PBEsol on HSE06 geometries gives the Ta-Zr pair (Ta_Hf–Zr_Hf) in monoclinic HfO2 [P2_1/c, no. 14] (charge 0, spin 1/2, about C1 symmetry, nucleus: Zr with 7 O at 2.04 to 2.28 Å, part of the defect, 3.4 Å from the atom with the most spin) (remark: hardly checked against measurements for such a metal; the isotropic part lacks core polarization) an axial ⁹¹Zr hyperfine coupling b (A∥ = a + 2b) of 1.77 MHz.

harmonic transition-state theory on RPBE//rev-vdW-DF2 gives the SiH2I2* → SiHI2* + H* step on Si-terminated NbSi2(10-12) at a N(CH3)2 precoverage of 3.9 nm⁻² (1.53 nm² of surface per periodic cell) (remark: the surface itself rearranges; a bond is so stretched that an adsorbate may be little more than its pieces; the layer rearranges into a higher form than its reference, and a lower one may exist; an adsorbed state may be short-lived; only an estimate, as no saddle converged) a log10 of the backward rate constant in s⁻¹ (300 °C, per site at unit coverages) of 1.3.

HSE06 + a hydrogenic model with r2SCAN's band mass gives a Sn-on-Ga substitution (Sn_Ga) in ordered Ga0.875Al0.125As [F-43m, no. 216] (alloy with ordered site occupancy, 4a crystallographic site with 4 adjacent arsenic atoms, 2.46 Å away on average) (remark: spin-orbit coupling matters here, and is left out; this method missed its lab check) a transition level above valence band (+1/0) of 1.48 eV and a transition level below conduction band (+1/0) of 0.00 eV.

harmonic transition-state theory on RPBE//rev-vdW-DF2 predicts that the reaction CHCHC(C)CHCH* → CHCHCCHCH* + C* on Si-terminated HfSi(210) (axes b < c < a) (remark: the surface itself rearranges) has a log10 of the forward rate constant in s⁻¹ (200 °C) of 3.6, a log10 of the forward rate constant in s⁻¹ (300 °C) of 5.3, a log10 of the forward rate constant in s⁻¹ (400 °C) of 6.5 and a log10 of the backward rate constant in s⁻¹ (300 °C, per site at unit coverages) of 7.7.

r2SCAN gives a Zn vacancy with added 2 H near the interface of amorphous Al2O3 on ZnO(11-20) (at a depth of 2.3 Å in the ZnO from interface 1) (remark: one site in one model; the defect moves or rebonds away from this site; not checked against measurements) a binding energy (positive if bound) relative to 2 free H atoms (charge +2 before and after) of 10.01 eV.

r2SCAN gives ZrO2 [Pca2_1, no. 29] (polar orthorhombic phase (b < c < a), tension in the [001] direction, other stresses zero) (remark: this method missed its lab check; the functionals may not fail in the same way) an ideal tensile strength (first peak of the true stress) of 21.4 GPa and a ratio of the ideal strength to the Young's modulus of 0.065.

r2SCAN gives a Ga atom (bonded to 4 O; to 5 O without the defect; 2.42 Å from the defect) at an O vacancy (charge 0; the missing O was bonded to 2 Ga and 1 Zn; nearest metals Zn at 1.6 Å, Ga at 1.7 Å, Ga at 2.4 Å, Ga at 3.1 Å and Ga at 3.2 Å) in amorphous gallium-zinc oxide (2:1 Ga:Zn) (remark: such values missed their lab check; a learned potential made the glass) a quadrupole coupling C_Q of ⁷¹Ga of 6.4 MHz and a field-gradient asymmetry η of 0.78.

HISS predicts that an interstitial N atom (N_i) in β-SiC (net magnetization 0 μB (q = +1), 1 μB (q = 0)) (remark: the spin is unsure; such barriers missed their lab check, and real ones can be far lower) has a classical capture barrier from the configuration-coordinate curves (electron capture at charge +1) of 0.43 eV, a Marcus capture barrier (electron capture at charge +1) of 0.46 eV, a classical capture barrier from the configuration-coordinate curves (hole capture at charge 0) of 0.39 eV and a Marcus capture barrier (hole capture at charge 0) of 0.30 eV.

detailed balance with unit sticking on optB88-vdW//rev-vdW-DF2 gives CHCCCH adsorbed on Rh(100) (remark: the same calculation in rev-vdW-DF2 missed its lab check on binding energies) a log10 of the desorption rate constant in s⁻¹ (200 °C) of -32.2, a log10 of the desorption rate constant in s⁻¹ (300 °C) of -23.4 and a log10 of the desorption rate constant in s⁻¹ (400 °C) of -17.3.

B3LYP-D4/C-PCM predicts that the intermediate in the aqueous oxidation of the Si-H bond of SiH(OH)2-H by HO2⁻ (3 further explicit waters, etchant at 1 mol/L, multistep oxidation; at this point: adduct) has a Si-H distance (bond to the leaving group) of 1.494 Å.

r2SCAN molecular dynamics gives one impact of a neutral 5 eV O atom on rearranged form of amorphous SiO2 with F (incident along the normal, aimed at a point 0.1 Å from the highest Si atom, on a line that passes 0.89 Å from F 0.8 Å above the top and 0.10 Å from Si 0.4 Å below the top, slab at 0 K, depths below the host's highest atom, negative above it) (remark: the total energy wasn't well conserved; one trajectory, not a mean; a learned potential made the glass) a kinetic energy of the projectile (at 1.2 fs) of 5.02 eV, a kinetic energy of the projectile (at 9.3 fs) of 4.95 eV, a kinetic energy of the projectile (at 17.7 fs) of 3.85 eV, a kinetic energy of the projectile (at 21.9 fs) of 2.53 eV, a kinetic energy of the projectile (at 30.7 fs) of 1.79 eV and a kinetic energy of the projectile (at 45 fs) of 1.31 eV.

r2SCAN predicts that Pd substituting for Ge at the 30° Shockley partial in Ge [Fd-3m, no. 227] (Burgers vector 1/6⟨112⟩, line along ⟨110⟩, glide plane (111), core structure: glide set, with its core atoms paired along the line, one defect per 16.1 Å of line) (remark: this method missed its lab check in Si) has a binding energy to the dislocation (positive if they attract, Fermi level 0.09 eV above the valence band) of 1.02 eV and a binding energy to the dislocation (positive if they attract, Fermi level 0.23 eV above the valence band) of 1.07 eV.

r2SCAN+rVV10 predicts that the reaction O-H* + O-InMe2* → (O)2InMe* + CH4 (later ligand exchange; following O-H* + InMe3 → O-InMe2* + CH4; the grafted In is bonded to one O and one OH of the surface) on hydroxylated wurtzite ZnO(0001) with 5.6×10¹⁴ cm⁻² bridging OH groups (cell cross-section 1.08 nm² parallel to the surface) (remark: may be largely strain; the polar slab has an unscreened field) has a zero-point correction to the reaction energy (to the separated products) of -0.04 eV.

RPBE//rev-vdW-DF2 predicts that the surface reaction SiH3CH3_ad → SiH2CH3_ad + H_ad on Si-terminated Mo3Si(110) in the presence of 11.1 coadsorbed C per nm² (1.35 nm² of surface per periodic cell) (remark: the surface itself rearranges; the layer rearranges into a lower form than its reference; the layer has a lower arrangement that the search missed; counts from the reactant's rearranged layer; may include a further rebuilding of the surface) has a reverse activation barrier from the separately adsorbed products of 1.35 eV.

r2SCAN gives an H atom (neighbours Ga at 1.67 Å (which has 3 O), Ga at 1.97 Å (4 O); nearest O at 2.50 and 2.51 Å) at an O vacancy holding one H (charge 0; as H on metal; the missing O was bonded to 3 Ga; nearest metals Ga at 1.5 Å, Ga at 1.7 Å, Ga at 2.7 Å, Ga at 2.8 Å and Ga at 3.4 Å) in Ga2O3 with an amorphous structure (remark: not checked against measurements; a learned potential made the glass; this form is never the stable one in HSE06) an isotropic ¹H hyperfine coupling of 164 MHz, a principal ¹H hyperfine value (smallest in size) of 158 MHz, a principal ¹H hyperfine value (middle in size) of 160 MHz and a principal ¹H hyperfine value (largest in size) of 175 MHz.

PBEsol on HSE06 geometries predicts that the As-Se pair (As_Si–Se_Si) in diamond cubic Si (charge 0, spin 1/2, about C3v symmetry, nucleus: As with 3 Si at 2.38 Å, part of the defect, 4.05 Å from the atom with the most spin) (remark: probably depends on the cell's size) has a quadrupole coupling eQVzz/h of ⁷⁵As of -77.6 MHz and a net spin on the atom (in its Voronoi cell) of 0.007 electrons.